Computed values

Task: estimate the B2GP-PLYP-D3(BJ)//ωB97X-D3(BJ) result for dissociative electron attachment to gas-phase Co(SiCl$_3$)(CO)$_3$ producing Co(SiCl$_3$)(CO)$_2$⁻ and CO (remark: not checked against measurements; the double hybrid and the other functionals disagree; spin-contaminated).
Answer: thermochemical onset at 0 K 0.56 eV

Task: estimate the B2GP-PLYP-D3(BJ)//ωB97X-D3(BJ) result for the gas-phase dissociative ionization e⁻ + PPhCl2 → PCl2 + Ph⁺ + 2 e⁻ (remark: not checked against measurements).
Answer: thermochemical onset at 0 K 11.62 eV

Task: estimate the CCSD(T)//ωB97X-D3(BJ) result for the gas-phase EI fragmentation pathway CHFI + e⁻ → CFI + H⁺ + 2e⁻ (remark: not checked against measurements).
Answer: thermochemical onset at 0 K 16.90 eV

Task: estimate the B2GP-PLYP-D3(BJ)//ωB97X-D3(BJ) result for dissociative ionization of gaseous Cu(NH$_2$)$_2$ by electron impact to give Cu(NH$_2$) + NH$_2$⁺ + 2 e⁻ (remark: not checked against measurements; the double hybrid and the other functionals disagree).
Answer: thermochemical onset at 0 K 12.98 eV

Q: What does PBE0-D3(BJ)//ωB97X-D3(BJ) give for the gas-phase dissociative ionization e⁻ + Ru(allyl)2(cod) → Ru(allyl)(cod) + allyl⁺ + 2 e⁻ (cod: 1,5-cyclooctadiene) (remark: not checked against measurements)?
A: The thermochemical onset at 0 K is 10.46 eV.

Q: What does ωB97M-V//ωB97X-D3(BJ) give for dissociative electron capture by SiH$_2$(OH) in the gas phase giving SiH$_2$ + OH⁻ (remark: not checked against measurements)?
A: The thermochemical onset at 0 K is 2.41 eV.

Q: What does CCSD(T)//ωB97X-D3(BJ) give for the gas-phase dissociative ionization e⁻ + GeMe3Cl → GeMe3⁺ + Cl + 2 e⁻ (remark: not checked against measurements)?
A: The thermochemical onset at 0 K is 10.83 eV.

Q: What does CCSD(T)//ωB97X-D3(BJ) give for dissociative electron attachment to gas-phase RuH(CO)$_2$ producing RuH(CO)⁻ and CO (remark: not checked against measurements; a ground state's spin is unsure)?
A: The thermochemical onset at 0 K is 0.46 eV.

Q: What does r²SCAN-D4//ωB97X-D3(BJ) give for dissociative electron capture by gaseous WF$_3$Cl$_3$ to give WF$_3$Cl$_2$⁻ and atomic chlorine (remark: not checked against measurements)?
A: The thermochemical onset at 0 K is 0.37 eV.

Q: What does r²SCAN-D4//ωB97X-D3(BJ) give for dissociative electron capture by gaseous SnCl$_3$I to give SnCl$_3$⁻ and atomic iodine (remark: not checked against measurements)?
A: The thermochemical onset at 0 K is -1.64 eV.

Q: What does PBE0-D3(BJ)//ωB97X-D3(BJ) give for the gas-phase ion-pair formation e⁻ + Se(vinyl)Cl → Se(vinyl)⁺ (rearranged) + Cl⁻ + e⁻ (remark: not checked against measurements; a ground state's spin is unsure)?
A: The thermochemical onset at 0 K is 7.54 eV.

Q: What does CCSD(T)//ωB97X-D3(BJ) give for dissociative electron attachment to gas-phase BiCl$_3$ yielding Cl⁻ and BiCl$_2$ (remark: not checked against measurements)?
A: The thermochemical onset at 0 K is -0.48 eV.

Task: estimate the B2GP-PLYP-D3(BJ)//ωB97X-D3(BJ) result for the gas-phase dissociative electron attachment e⁻ + GaH3(NMe3) → GaH2(NMe3) + H⁻ (remark: not checked against measurements).
Answer: thermochemical onset at 0 K 3.00 eV

Q: What does CCSD(T)//ωB97X-D3(BJ) give for ion-pair dissociation of gaseous SnS into Sn⁺ and S⁻ by electron impact (remark: not checked against measurements)?
A: The thermochemical onset at 0 K is 9.92 eV.

Q: What does B2GP-PLYP-D3(BJ)//ωB97X-D3(BJ) give for the gas-phase dissociative ionization e⁻ + AsH2(OMe) → AsH2⁺ + OCH3 + 2 e⁻ (remark: not checked against measurements)?
A: The thermochemical onset at 0 K is 12.18 eV.

Task: estimate the r²SCAN-D4//ωB97X-D3(BJ) result for the reaction GeH$_2$(AsH$_3$)(g) + e⁻ → GeH(AsH$_3$)⁺(g) + H(g) + 2e⁻ (remark: not checked against measurements).
Answer: thermochemical onset at 0 K 9.78 eV

Task: estimate the r²SCAN-D4//ωB97X-D3(BJ) result for the gas-phase ion-pair formation e⁻ + HfCp2(OH) → HfCp(OH)⁺ + Cp⁻ + e⁻ (remark: not checked against measurements).
Answer: thermochemical onset at 0 K 8.63 eV

Q: What does ωB97M-V//ωB97X-D3(BJ) give for the gas-phase ion-pair formation e⁻ + CF3NO → CF2NO⁺ (much stretched) + F⁻ + e⁻ (parent molecule: trifluoronitrosomethane) (remark: not checked against measurements; a ground state's spin is unsure; DFT may falsely share the charge between the ion's pieces)?
A: The thermochemical onset at 0 K is 10.50 eV.

Task: estimate the r²SCAN-D4//ωB97X-D3(BJ) result for the gas-phase dissociative ionization e⁻ + TeMe(NCO) → Te(NCO) + CH3⁺ + 2 e⁻ (remark: not checked against measurements).
Answer: thermochemical onset at 0 K 12.20 eV

Task: estimate the B2GP-PLYP-D3(BJ)//ωB97X-D3(BJ) result for the gas-phase dissociative ionization e⁻ + AuMe(PF3) → AuMe⁺ + PF3 + 2 e⁻ (remark: not checked against measurements).
Answer: thermochemical onset at 0 K 10.97 eV

Q: What does B2GP-PLYP-D3(BJ)//ωB97X-D3(BJ) give for the gas-phase dissociative ionization e⁻ + AsMe2(SMe) → AsMe(SMe)⁺ + CH3 + 2 e⁻ (remark: not checked against measurements)?
A: The thermochemical onset at 0 K is 9.58 eV.

Q: What does B2GP-PLYP-D3(BJ)//ωB97X-D3(BJ) give for the gas-phase dissociative ionization e⁻ + ZnEt2(NCMe) → ZnEt2⁺ + MeCN + 2 e⁻ (NCMe: acetonitrile) (remark: not checked against measurements)?
A: The thermochemical onset at 0 K is 8.32 eV.

Task: estimate the CCSD(T)//ωB97X-D3(BJ) result for the gas-phase EI fragmentation pathway TeI$_2$ + e⁻ → TeI + I⁺ + 2e⁻ (remark: not checked against measurements).
Answer: thermochemical onset at 0 K 11.70 eV

Task: estimate the PBE0-D3(BJ)//ωB97X-D3(BJ) result for the gas-phase dissociative ionization e⁻ + SiF(OEt) → SiF⁺ + OEt + 2 e⁻ (remark: not checked against measurements; a structure keeps a stray imaginary mode).
Answer: thermochemical onset at 0 K 12.23 eV

Q: What does r²SCAN-D4//ωB97X-D3(BJ) give for the gas-phase dissociative ionization e⁻ + Hf(NH2)2(NMe2)2 → Hf(NH2)(NMe2)2 + NH2⁺ + 2 e⁻ (remark: not checked against measurements)?
A: The thermochemical onset at 0 K is 15.44 eV.

Task: estimate the PBE0-D3(BJ)//ωB97X-D3(BJ) result for the gas-phase ion-pair dissociation e⁻ + AlHI$_2$ → AlI$_2$⁺ + H⁻ + e⁻ (remark: not checked against measurements).
Answer: thermochemical onset at 0 K 9.87 eV

Q: What does r²SCAN-D4//ωB97X-D3(BJ) give for the reaction InCl$_3$(AsH$_3$)(g) + e⁻ → InCl$_3$⁺(g) + AsH$_3$(g) + 2e⁻ (remark: not checked against measurements)?
A: The thermochemical onset at 0 K is 11.36 eV.

Q: What does PBE0-D3(BJ)//ωB97X-D3(BJ) give for the gas-phase dissociative electron attachment e⁻ + SiMe2(CF3) → SiMe2 + CF3⁻ (remark: not checked against measurements)?
A: The thermochemical onset at 0 K is 1.25 eV.

Q: What does ωB97M-V//ωB97X-D3(BJ) give for the gas-phase electron-impact dissociative ionization SnCl$_3$(OAc) + e⁻ → OAc⁺ (rearranged) + SnCl$_3$ + 2e⁻ (remark: not checked against measurements)?
A: The thermochemical onset at 0 K is 11.29 eV.

Q: What does r²SCAN-D4//ωB97X-D3(BJ) give for the gas-phase dissociative ionization e⁻ + CH2=CHCN → CHCHCN⁺ (rearranged) + H + 2 e⁻ (parent molecule: acrylonitrile)?
A: The thermochemical onset at 0 K is 13.51 eV.

Task: estimate the PBE0-D3(BJ)//ωB97X-D3(BJ) result for dissociative electron attachment to gas-phase P(O)H yielding H⁻ and PO (remark: not checked against measurements).
Answer: thermochemical onset at 0 K 2.10 eV

Task: estimate the r²SCAN-D4//ωB97X-D3(BJ) result for the gas-phase dissociative ionization e⁻ + AcOnBu → CH3C(O)OCH2 + nPr⁺ (rearranged) + 2 e⁻ (parent molecule: butyl acetate) (remark: a structure keeps a stray imaginary mode).
Answer: thermochemical onset at 0 K 10.60 eV